At the PBEsol level, Cs substituting for K (20-fold site) in K3NaS2O8 (space group P-3m1) (1 in 9) shows a substitution energy of 0.39 eV.
At the r2SCAN level, a two-dimensional crystal of As1 I3 (space group P-31m) (layer count 4) shows an electron affinity of 4.07 eV.
According to PBEsol, the (100) surface of Mg2SnSiN4 (space group I-4) (9.5 Å film) has an electron affinity of 5.35 eV.
At the PBEsol level, ordered Hf0.5Ti0.5Si(110) (space group P21/m) (thickness t = 15.1 Å) (remark: doubtful: it includes the strain energy of another functional's geometry) shows a γ_surf of 2.31 J m⁻².
According to PBE+D3, calcium magnesium iodide (CaMg2I6) (space group C2/m) has a hole eff. mass (directional harmonic avg.) of 0.639 m_0.
At the LDA level, Zn substituting for Pd in L11 PdPt (space group R-3m) (1 in 16) shows an a of 2.729 Å, a unit cell dimension c of 13.43 Å, a mean dopant–neighbour distance over the 12 closest atoms of 2.707 Å and an atomic volume change ΔΩ/Ω_0 of -0.297 %.
According to PBE, the (010) surface of gamma-Y2Si2O7 (space group P21/c) (16.2 Å film) (remark: doubtful: it includes the strain energy of another functional's geometry) has a γ_surf of 0.93 J m⁻².
At the SevenNet-0 (machine-learned potential) level, strontium hafnium zirconium oxide (Sr4HfZr3O12) (space group P4/m) shows an alloy formation enthalpy from the I4/mcm parent compounds SrHfO3 and SrZrO3 of -0.113 meV/atom.
At the PET-MAD-S 1.6+D3(BJ) (machine-learned potential) level, Sn substituting for Sb in InAlSb2 (space group P-4m2) (1 in 16) shows a substitution energy of 0.98 eV.
According to PBEsol, a two-dimensional crystal of S2 Se2 Sn1 Zr1 (space group P2/m) (1-layer-thick film) (remark: doubtful) has a work function φ of 6.16 eV.
According to MS2, hafnium titanium nickel silicide (Hf2TiNiSi4) (space group Pm) has an electronic density of states near the Fermi level (within about 0.4 eV) of 0.504 states/eV per atom.
According to LDA, a neutral Sn interstitial in TaSnSe4 (space group P2/m) (24-atom cell) has an electronic density of states near the Fermi level (within about 0.4 eV) of 0.338 states/eV per atom.
At the PBEsol level, CoPd2Ni intermetallic (space group Pmmm) shows a computed band gap of 0.00 eV.
At the PBE level, ordered PtGe0.5Si0.5(100) (space group Pmn21) (thickness t = 7.3 Å) shows a work function φ of 4.73 eV.
According to r2SCAN+D3(BJ), a two-dimensional crystal of 2H-GaS (layer count 3) has an electron affinity of 3.93 eV.
According to PET-MAD-S 1.6 (machine-learned potential), Al2 As1 Ga2 N1 P2 (space group Pm) has an alloy formation enthalpy from the Pm parent compounds Ga2Al2NP3 and Ga2Al2NAs3 of 11.42 meV/atom.
At the LDA level, the (0001) surface of Li3Ga2 intermetallic (space group R-3m) (thickness t = 13.8 Å) shows a work function φ of 4.31 eV.
At the PBEsol level, MgCdZnO3 (space group P21/m) shows a S-wave velocity of the polycrystalline material of 3.056 km s⁻¹ and a Debye temperature from elastic constants of 462.4 K.
At the r2SCAN level, ordered PbTe0.5S0.5 (space group P4/mmm) shows a Debye temperature from elastic constants of 202.0 K.
According to PBEsol, a Ti-for-Y substitution (TiY) in yttrium scandium fluoride (YScF6) (space group Fm-3m) (site fraction 1/4) has a substitution energy of 3.71 eV.
At the PBE0@PBE level, ordered Ga0.25Al0.75N(100) (space group Pmn21) (thickness t = 4.7 Å) shows a VBM depth below vacuum of 6.69 eV.
According to PBEsol, InGa2BP4 (space group P3m1) has an electronic density of states near the Fermi level (within about 0.4 eV) of 0.064 states/eV per atom.
According to PBEsol, neutral antisite Ge on the Si sublattice (GeSi) (site 4 of 5) in ordered Ge0.5Si2.5N4 (space group Pm) (28-site supercell) has an avg. 1NN radial relaxation around the defect (+ outward, − inward) of 0.076 Å and a greatest distance moved by any host atom of 0.088 Å.
According to LDA, neutral antisite Sc on the Y sublattice (ScY) in yttrium scandium indium nitride (Y2Sc2InN5) (space group C2/m) (30-site supercell) has a computed widest DOS gap near the Fermi level E_F of 0.677 eV and a computed energy gap between occupied and unoccupied states of 0.677 eV.